First-principles data

When Ni₉Fe₂W (P4/mmm) is calculated with r2SCAN+SOC, the m_L(Fe) with spins along the c direction is 0.062 μ_B and the iron orbital moment m_orb for S ∥ a is 0.059 μ_B. We ran r2SCAN+SOC on MnInB₂O₆ (P1̄) and found that its orbital moment μ_L of Mn for spins parallel to [1 0.40 0.55] is -0.003 μ_B. When Ga₂Pt₄CrSc (P4/mmm) is calculated with r2SCAN+SOC, the m_L(Cr) with spins along the c direction is 0.063 μ_B, the m_L(Pt) with spins along the c direction is 0.009 μ_B and the chromium orbital moment m_orb for S ∥ a is 0.031 μ_B. We ran r2SCAN+SOC on Ni₂MnTa (P4/mmm) and found that its m_L(Mn) with spins along the c direction is 0.012 μ_B and its manganese orbital moment m_orb for S ∥ a is -0.004 μ_B.